Crystal & Space group & Case & Method & Remark & Result \\
\hline
Ga1 Pt1 Zn2 & P4/mmm & - & DFT-HSE06 & doubtful & mean Fermi speed 11.94 10⁵ m/s \\
As1 Au1 Pb1 & P3m1 & with the lattice vectors of AuSbAs & DFT (LDA) & doubtful & mean Fermi speed 10.14 10⁵ m/s \\
ordered In$_{0.5}$Al$_{0.5}$ & Cmcm & - & DFT-HSE06 & - & mean Fermi speed 11.75 10⁵ m/s \\
Ni1 Pt1 Ti1 Zn1 & I$\bar{4}$m2 & - & DFT (LDA) & - & mean Fermi speed 1.547 10⁵ m/s \\
orthorhombic VIr & - & uniaxial strain ∥ [100]: -1.5%, transverse dimensions constant & WC & - & mean Fermi speed 2.815 10⁵ m/s \\
Pd2 Zr1 & I4/mmm & with the lattice vectors of TiPd$_2$ & DFT (LDA) & doubtful & mean Fermi speed 3.936 10⁵ m/s \\
IrRu & Pmmn & - & r2SCAN+rVV10 & doubtful & mean Fermi speed 6.124 10⁵ m/s \\
Al3 Y1 & Pm$\bar{3}$m & with the lattice vectors of Mg$_3$Y & SCAN & doubtful & mean Fermi speed 5.745 10⁵ m/s \\
PtZn2 & P-3m1 & - & vdW-DF3-opt1 & doubtful & mean Fermi speed 7.891 10⁵ m/s \\
InBi (indium monobismuthide) & P4/nmm & sheared by +2.25% between the [100] and [001] axes & DFT-HSE06 & - & mean Fermi speed 7.200 10⁵ m/s; E(ε) − E(0) 1.410 meV per atom; tangential stress 0.644 GPa \\
Au1 Bi2 Ni1 & P$\bar{3}$m1 & with the lattice vectors of NiAuSn$_2$ & OFR2 & doubtful & mean Fermi speed 7.644 10⁵ m/s \\
Au1 In1 Sc2 & P4/mmm & at p = 0.5 GPa & SCAN & doubtful & mean Fermi speed 4.240 10⁵ m/s \\
Ir1 Sc2 Sn1 & P4/mmm & - & DFT-PBEsol & doubtful & mean Fermi speed 3.737 10⁵ m/s \\
Mg2PdNi & P4/mmm & - & AM05 & doubtful & mean Fermi speed 5.701 10⁵ m/s \\
Ba1 Cd1 Rh2 & R$\bar{3}$m & - & DFT-HSE06 & doubtful & mean Fermi speed 5.439 10⁵ m/s \\
Cd1 Ga1 Zn2 & P4/mmm & - & HISS & doubtful & mean Fermi speed 14.93 10⁵ m/s \\
BaCaAuGa & R3m & - & DFT-PBEsol & doubtful & mean Fermi speed 3.466 10⁵ m/s \\
Ca1 La2 Ru1 & P4/mmm & - & DFT-r2SCAN & doubtful & mean Fermi speed 2.569 10⁵ m/s \\
Al1 Ga2 & P4/mmm & - & DFT-PBEsol & - & mean Fermi speed 10.67 10⁵ m/s; intraband plasma frequency ω$_p$ (isotropic average) 10.89 eV; in-plane Drude plasma frequency 10.74 eV; Drude plasma frequency for light polarized along c 11.19 eV; direction-averaged ρλ 5.916 10⁻¹⁶ Ω m²; product of resistivity and electron mean free path in the ab plane 6.006 10⁻¹⁶ Ω m² \\
Pt3 V1 & Pm$\bar{3}$m & under uniaxial strain of +1% in the [111] direction & DFT-PBEsol & doubtful & mean Fermi speed 2.482 10⁵ m/s \\
Al1 Cu1 Ni2 & P4/mmm & - & DFT-HSE06 & doubtful & mean Fermi speed 7.599 10⁵ m/s \\
Ba1 Pt1 Sr1 Zn1 & R3m & - & vdW-DF-cx & doubtful & mean Fermi speed 2.981 10⁵ m/s \\
Al1 Cd1 In1 Sc1 & Pmmm & - & DFT-PBEsol & doubtful & mean Fermi speed 7.298 10⁵ m/s \\
Au1 Sn2 & Fm$\bar{3}$m & - & DFT-HSE06 & doubtful & mean Fermi speed 10.80 10⁵ m/s \\
L12 FePd3 & Pm-3m & - & r2SCAN+rVV10 & doubtful & mean Fermi speed 3.625 10⁵ m/s \\
Cu2 Ni1 Pt1 & P4/mmm & with the lattice vectors of Cu$_2$NiCo & DFT (LDA) & - & mean Fermi speed 2.876 10⁵ m/s; highest spin moment of any atom 0.000 μ_B \\
B11 TiAg & P4/nmm & - & GAM & doubtful & mean Fermi speed 3.470 10⁵ m/s \\
ordered PtGe$_{0.5}$Si$_{0.5}$ & Cm & - & WC & doubtful & mean Fermi speed 10.45 10⁵ m/s \\
Ca2 Ga1 Sr1 & P4/mmm & - & DFT-PBEsol & doubtful & mean Fermi speed 3.583 10⁵ m/s \\
Cu1 In1 Sn2 & P4/mmm & with the lattice vectors of Ag$_2$CuIn & r2SCAN-L & doubtful & mean Fermi speed 11.32 10⁵ m/s \\
As1 Ba1 Sb1 & P3m1 & - & optB88-vdW & doubtful & mean Fermi speed 6.459 10⁵ m/s \\
ZrGe (zirconium monogermanide) & Cmcm & - & DFT-HSE06 & doubtful & mean Fermi speed 4.637 10⁵ m/s \\